First-principles data

Formula; Space group; Case; Functional; Substitution energy [eV]
Ti3Se4; P63/m; Y at the Ti position (YTi), 1 out of 12; PET-MAD-S 1.6 (machine-learned potential); -0.94
Ni6SnSe2; Cm; In at the Sn position (InSn), 1 out of 4; DFT-HSE06; 0.33